DFT results

We ran r2SCAN+rVV10 on the polar Pca2₁ phase of HfO2 with 3.12 cat.% Gd and 3.12 cat.% Nb (stress-free, single Hf30GdNbO64 special quasirandom structure, collective polarization reversal through the nonpolar tetragonal intermediate) (remark: this method missed its lab check; real films switch at far lower fields) and found that its intrinsic coercive field from the path's steepest slope (forward) is 17.4 MV/cm and its intrinsic coercive field from the path's steepest slope (backward) is 17.1 MV/cm.
We ran DFT (r2SCAN) on polar orthorhombic (Pca21) HfO2 with Al on 3.12% of the cation sites and F on 1.56% of the anion sites (stress-free, one quasi-random Hf31AlO63F cell, uniform polarization reversal with oxygen crossing the cation planes, through Pbcm) (remark: the same calculation in r2SCAN+rVV10 missed its lab check; real films switch at far lower fields) and found that its intrinsic coercive field from the path's steepest slope (forward) is 16.2 MV/cm and its intrinsic coercive field from the path's steepest slope (backward) is 16.2 MV/cm.
When polar orthorhombic (Pca21) HfO2 with Y on 6.25% of the cation sites and compensating vacancies on 1.56% of the O sites (stress-free, one quasi-random Hf30Y2O63 cell, uniform polarization reversal through the tetragonal structure) is calculated with r2SCAN+rVV10 (remark: this method missed its lab check; the tetragonal structure is distorted; real films switch at far lower fields), the intrinsic coercive field from the path's steepest slope (forward) is 16.4 MV/cm and the intrinsic coercive field from the path's steepest slope (backward) is 12.7 MV/cm.
We ran r2SCAN+rVV10 on polar orthorhombic (Pca21) ZrO2 with Mg on 3.12% of the cation sites and compensating vacancies on 1.56% of the O sites ((111) film at -1% biaxial strain, one quasi-random Zr31MgO63 cell, uniform polarization reversal with the polar and spacer layers swapping roles) (remark: this method missed its lab check; real films switch at far lower fields) and found that its intrinsic coercive field from the path's steepest slope (forward) is 8.7 MV/cm and its intrinsic coercive field from the path's steepest slope (backward) is 6.1 MV/cm.
When polar orthorhombic ZrO2 (space group Pca2₁) (-3% biaxially strained (111) film, homogeneous polarization reversal by polar/spacer layer interchange) is calculated with DFT (PBEsol) (remark: the same calculation in r2SCAN+rVV10 missed its lab check; real films switch at far lower fields), the intrinsic coercive field from the path's steepest slope (forward) is 9.5 MV/cm and the intrinsic coercive field from the path's steepest slope (backward) is 9.5 MV/cm.
When polar orthorhombic (Pca21) Hf0.5Zr0.5O2 with In on 6.25% of the cation sites and Ta on 6.25% of the cation sites (stress-free, one quasi-random Hf14Zr14In2Ta2O64 cell, uniform polarization reversal through the tetragonal structure) is calculated with DFT (r2SCAN) (remark: the same calculation in r2SCAN+rVV10 missed its lab check; real films switch at far lower fields), the intrinsic coercive field from the path's steepest slope (forward) is 12.4 MV/cm and the intrinsic coercive field from the path's steepest slope (backward) is 13.8 MV/cm.
We ran DFT (LDA) on wurtzite Al0.75Sc0.25N with 16.7% Y on the cation sublattice (unstressed, one Al28Sc12Y8N48 SQS, uniform polarity inversion across the flat-layer hexagonal state) (remark: the same calculation in r2SCAN+rVV10 missed its lab check; real films switch at far lower fields) and found that its intrinsic coercive field from the path's steepest slope (forward) is 10.2 MV/cm and its intrinsic coercive field from the path's steepest slope (backward) is 11.2 MV/cm.
We ran DFT (PBEsol) on wurtzite Al0.67Sc0.33N with 8.33% B on the cation sublattice (uniform switching path through layered-hexagonal, (0001) film, ε_biax = -2%, one quasirandom Al28Sc16B4N48 cell) (remark: the same calculation in r2SCAN+rVV10 missed its lab check; real films switch at far lower fields) and found that its intrinsic coercive field from the path's steepest slope (forward) is 22.9 MV/cm and its intrinsic coercive field from the path's steepest slope (backward) is 38.6 MV/cm.
When the polar Pca2₁ phase of HfO2 with 6.25 cat.% In and 6.25 cat.% Nb (no applied stress, one quasirandom Hf28In2Nb2O64 supercell, single-domain homogeneous reversal, Pbcm-mediated, O crossing from one side of the cation planes to the other) is calculated with DFT (LDA) (remark: the same calculation in r2SCAN+rVV10 missed its lab check; real films switch at far lower fields), the intrinsic coercive field from the path's steepest slope (forward) is 17.8 MV/cm and the intrinsic coercive field from the path's steepest slope (backward) is 17.5 MV/cm.
We ran r2SCAN+rVV10 on polar orthorhombic Hf0.5Zr0.5O2 (space group Pca2₁) ((001)-oriented film at -3% epitaxial strain, biaxial, one Hf16Zr16O64 special quasirandom structure, uniform switching in which polar layers become spacers and vice versa) (remark: this method missed its lab check; real films switch at far lower fields) and found that its intrinsic coercive field from the path's steepest slope (forward) is 16.9 MV/cm and its intrinsic coercive field from the path's steepest slope (backward) is 16.8 MV/cm.
We ran r2SCAN+rVV10 on polar orthorhombic (Pca21) Hf0.5Zr0.5O2 with La on 3.12% of the cation sites and Ta on 3.12% of the cation sites (stress-free, one quasi-random Hf15Zr15LaTaO64 cell, uniform polarization reversal with the polar and spacer layers swapping roles) (remark: this method missed its lab check; another path to the same state is lower; real films switch at far lower fields) and found that its intrinsic coercive field from the path's steepest slope (forward) is 13.4 MV/cm and its intrinsic coercive field from the path's steepest slope (backward) is 14.4 MV/cm.
We ran r2SCAN+rVV10 on wurtzite GaN with 8.33% Y on the cation sublattice (uniform switching path through layered-hexagonal, (0001) film, ε_biax = +3%, one quasirandom Ga44Y4N48 cell) (remark: this method missed its lab check; real films switch at far lower fields) and found that its intrinsic coercive field from the path's steepest slope (forward) is 31.0 MV/cm and its intrinsic coercive field from the path's steepest slope (backward) is 31.0 MV/cm.
We ran DFT (LDA) on the polar Pca2₁ phase of ZrO2 with 6.25 cat.% Sc and compensating vacancies on 1.56% of O sites ((111) film with ε_xx = ε_yy = +3% in the film plane, one Zr30Sc2O63 SQS supercell, homogeneous reversal via space group Pbcm, O atoms traversing the cation planes) (remark: the same calculation in r2SCAN+rVV10 missed its lab check; the polar phase is strongly distorted; real films switch at far lower fields) and found that its intrinsic coercive field from the path's steepest slope (forward) is 17.2 MV/cm and its intrinsic coercive field from the path's steepest slope (backward) is 17.6 MV/cm.
When polar orthorhombic (Pca21) ZrO2 with Ce on 12.5% of the cation sites (stress-free, one quasi-random Zr28Ce4O64 cell, uniform polarization reversal with oxygen crossing the cation planes, through Pbcm) is calculated with DFT (PBEsol) (remark: the same calculation in r2SCAN+rVV10 missed its lab check; real films switch at far lower fields), the intrinsic coercive field from the path's steepest slope (forward) is 13.4 MV/cm and the intrinsic coercive field from the path's steepest slope (backward) is 13.3 MV/cm.
We ran DFT (LDA) on the polar Pca2₁ phase of Hf0.5Zr0.5O2 with 6.25 cat.% Sc and 6.25 cat.% Ta (no applied stress, one quasirandom Hf14Zr14Sc2Ta2O64 supercell, single-domain homogeneous reversal, Pbcm-mediated, O crossing from one side of the cation planes to the other) (remark: the same calculation in r2SCAN+rVV10 missed its lab check; real films switch at far lower fields) and found that its intrinsic coercive field from the path's steepest slope (forward) is 16.5 MV/cm and its intrinsic coercive field from the path's steepest slope (backward) is 16.6 MV/cm.
We ran r2SCAN+rVV10 on wurtzite GaN with 8.33% B on the cation sublattice (uniform switching path through layered-hexagonal, (0001) film, ε_biax = +1%, one quasirandom Ga44B4N48 cell) (remark: this method missed its lab check; real films switch at far lower fields) and found that its intrinsic coercive field from the path's steepest slope (forward) is 37.9 MV/cm and its intrinsic coercive field from the path's steepest slope (backward) is 38.4 MV/cm.
When the polar o-phase of Hf0.5Zr0.5O2 (Pca2_1) with Si substituting 3.12% of the cations and 1.56% of the O sites left vacant without charge compensation (stress-free, single Zr16Hf15SiO63 special quasirandom structure, collective polarization reversal through the nonpolar tetragonal intermediate) is calculated with DFT (PBEsol) (remark: the same calculation in r2SCAN+rVV10 missed its lab check; real films switch at far lower fields), the intrinsic coercive field from the path's steepest slope (forward) is 9.7 MV/cm and the intrinsic coercive field from the path's steepest slope (backward) is 8.1 MV/cm.
We ran r2SCAN+rVV10 on the polar Pca2₁ phase of HfO2 with 3.12 cat.% In and 3.12 cat.% Nb (no applied stress, one quasirandom Hf30InNbO64 supercell, single-domain homogeneous reversal, Pbcm-mediated, O crossing from one side of the cation planes to the other) (remark: this method missed its lab check; real films switch at far lower fields) and found that its intrinsic coercive field from the path's steepest slope (forward) is 17.6 MV/cm and its intrinsic coercive field from the path's steepest slope (backward) is 17.8 MV/cm.
When polar orthorhombic HfO2 (space group Pca2₁) (stress-free, uniform polarization reversal with the polar and spacer layers swapping roles) is calculated with r2SCAN+rVV10 (remark: this method missed its lab check; another path to the same state is lower; real films switch at far lower fields), the intrinsic coercive field from the path's steepest slope (forward) is 17.2 MV/cm and the intrinsic coercive field from the path's steepest slope (backward) is 17.3 MV/cm.
We ran DFT (LDA) on polar orthorhombic (Pca21) Hf0.5Zr0.5O2 with Al on 6.25% of the cation sites and compensating vacancies on 1.56% of the O sites ((001) film at +2% biaxial strain, one quasi-random Hf15Zr15Al2O63 cell, uniform polarization reversal with oxygen crossing the cation planes, through Pbcm) (remark: the same calculation in r2SCAN+rVV10 missed its lab check; real films switch at far lower fields) and found that its intrinsic coercive field from the path's steepest slope (forward) is 18.1 MV/cm and its intrinsic coercive field from the path's steepest slope (backward) is 15.6 MV/cm.
We ran r2SCAN+rVV10 on polar orthorhombic (Pca21) ZrO2 with Ca on 3.12% of the cation sites and compensating vacancies on 1.56% of the O sites (stress-free, one quasi-random Zr31CaO63 cell, uniform polarization reversal with oxygen crossing the cation planes, through Pbcm) (remark: this method missed its lab check; real films switch at far lower fields) and found that its intrinsic coercive field from the path's steepest slope (forward) is 14.5 MV/cm and its intrinsic coercive field from the path's steepest slope (backward) is 14.5 MV/cm.
When the polar Pca2₁ phase of HfO2 with 6.25 cat.% Al and 6.25 cat.% Nb (no applied stress, one quasirandom Hf28Al2Nb2O64 supercell, single-domain homogeneous reversal, Pbcm-mediated, O crossing from one side of the cation planes to the other) is calculated with DFT (r2SCAN) (remark: the same calculation in r2SCAN+rVV10 missed its lab check; real films switch at far lower fields), the intrinsic coercive field from the path's steepest slope (forward) is 17.2 MV/cm and the intrinsic coercive field from the path's steepest slope (backward) is 17.6 MV/cm.
We ran DFT (PBEsol) on wurtzite GaN with 33.3% In on the cation sublattice (uniform switching path through layered-hexagonal, (0001) film, ε_biax = +3%, one quasirandom Ga32In16N48 cell) (remark: the same calculation in r2SCAN+rVV10 missed its lab check; real films switch at far lower fields) and found that its intrinsic coercive field from the path's steepest slope (forward) is 29.0 MV/cm and its intrinsic coercive field from the path's steepest slope (backward) is 29.2 MV/cm.
When polar orthorhombic (Pca21) Hf0.5Zr0.5O2 with Sn on 12.5% of the cation sites (stress-free, one quasi-random Hf14Zr14Sn4O64 cell, uniform polarization reversal with oxygen crossing the cation planes, through Pbcm) is calculated with r2SCAN+rVV10 (remark: this method missed its lab check; real films switch at far lower fields), the intrinsic coercive field from the path's steepest slope (forward) is 14.7 MV/cm and the intrinsic coercive field from the path's steepest slope (backward) is 14.7 MV/cm.
We ran DFT (PBEsol) on polar orthorhombic (Pca21) HfO2 with Ba on 3.12% of the cation sites and compensating vacancies on 1.56% of the O sites ((111) film at +2% biaxial strain, one quasi-random Hf31BaO63 cell, uniform polarization reversal with the polar and spacer layers swapping roles) (remark: the same calculation in r2SCAN+rVV10 missed its lab check; real films switch at far lower fields) and found that its intrinsic coercive field from the path's steepest slope (forward) is 12.2 MV/cm and its intrinsic coercive field from the path's steepest slope (backward) is 12.2 MV/cm.
When the polar Pca2₁ phase of ZrO2 with 18.8 cat.% Fe and compensating vacancies on 4.69% of O sites (no applied stress, one quasirandom Zr26Fe6O61 supercell, single-domain homogeneous reversal, Pbcm-mediated, O crossing from one side of the cation planes to the other) is calculated with DFT (PBEsol) (remark: the same calculation in r2SCAN+rVV10 missed its lab check; real films switch at far lower fields), the intrinsic coercive field from the path's steepest slope (forward) is 13.5 MV/cm and the intrinsic coercive field from the path's steepest slope (backward) is 11.2 MV/cm.
When wurtzite GaN with 8.33% Sc on the cation sublattice (uniform switching path through layered-hexagonal, (0001) film, ε_biax = +3%, one quasirandom Ga44Sc4N48 cell) is calculated with DFT (PBEsol) (remark: the same calculation in r2SCAN+rVV10 missed its lab check; real films switch at far lower fields), the intrinsic coercive field from the path's steepest slope (forward) is 28.2 MV/cm and the intrinsic coercive field from the path's steepest slope (backward) is 28.2 MV/cm.
When the polar Pca2₁ phase of Hf0.5Zr0.5O2 with 6.25 cat.% Y and compensating vacancies on 1.56% of O sites ((111) epitaxial film, biaxial strain of -3%, alloy modelled by one Hf15Zr15Y2O63 SQS, spatially uniform switching via a tetragonal structure) is calculated with DFT (PBEsol) (remark: the same calculation in r2SCAN+rVV10 missed its lab check; real films switch at far lower fields), the intrinsic coercive field from the path's steepest slope (forward) is 7.4 MV/cm and the intrinsic coercive field from the path's steepest slope (backward) is 6.8 MV/cm.
When Pca2₁ HfO2 with Zr on 50% of cation sites, the dopants filling neighbouring cation planes one after another along a (homogeneous switching, Pca2_1 → Pbcm → Pca2_1 with O crossing the cation planes, stress-free Hf16Zr16O64 cell) is calculated with DFT (r2SCAN) (remark: the same calculation in r2SCAN+rVV10 missed its lab check; real films switch at far lower fields), the intrinsic coercive field from the path's steepest slope (forward) is 16.4 MV/cm and the intrinsic coercive field from the path's steepest slope (backward) is 16.4 MV/cm.
We ran DFT (PBEsol) on polar orthorhombic (Pca21) HfO2 with Si on 6.25% of the cation sites ((111) film at +1% biaxial strain, one quasi-random Hf30Si2O64 cell, uniform polarization reversal with oxygen crossing the cation planes, through Pbcm) (remark: the same calculation in r2SCAN+rVV10 missed its lab check; real films switch at far lower fields) and found that its intrinsic coercive field from the path's steepest slope (forward) is 20.4 MV/cm and its intrinsic coercive field from the path's steepest slope (backward) is 21.5 MV/cm.
We ran r2SCAN+rVV10 on wurtzite-structure GaN containing 16.7 at.% magnesium and 8.33 at.% niobium relative to total cations (unstressed, one Ga36Mg8Nb4N48 SQS, uniform polarity inversion across the flat-layer hexagonal state) (remark: this method missed its lab check; real films switch at far lower fields) and found that its intrinsic coercive field from the path's steepest slope (forward) is 31.8 MV/cm and its intrinsic coercive field from the path's steepest slope (backward) is 30.2 MV/cm.
When polar orthorhombic (Pca21) Hf0.5Zr0.5O2 with Sc on 12.5% of the cation sites and Ta on 12.5% of the cation sites (stress-free, one quasi-random Hf12Zr12Sc4Ta4O64 cell, uniform polarization reversal through the tetragonal structure) is calculated with DFT (LDA) (remark: the same calculation in r2SCAN+rVV10 missed its lab check; real films switch at far lower fields), the intrinsic coercive field from the path's steepest slope (forward) is 15.3 MV/cm and the intrinsic coercive field from the path's steepest slope (backward) is 17.2 MV/cm.